First-principles data

We ran r2SCAN+rVV10 on Pt3S5Se (R3) (on the lattice of Mo3S5Se) and found that its mean distance to the nearest neighbour is 2.362 Å and its mean distance from the Pt site to its 6 nearest neighbours is 2.372 Å.